Calculated properties

We ran rev-vdW-DF2//r²SCAN+rVV10 on a neutral Sb atom on N's site in clean AlN(0001)-(2×2) surface with Al adatoms (simulation cell of area 1.00 nm²) (remark: r2SCAN+rVV10 missed its lab check; includes a rearrangement of the surface) and found that its segregation energy from the sixth atomic layer to the second atomic layer (negative if favourable) is -7.93 eV and its segregation energy from the sixth atomic layer to the fourth atomic layer (negative if favourable) is -1.07 eV.